near-interface V_O, monoclinic HfO2(001) on amorphous SiO2, 0.5 Å from interface 2 in m-HfO2 by TASK (remark: one site in one model; the same calculation in HSE06 missed its lab check) -> transition level above valence band of monoclinic HfO2 (0/-1) 4.84 eV, transition level above valence band of monoclinic HfO2 (-1/-2) 5.47 eV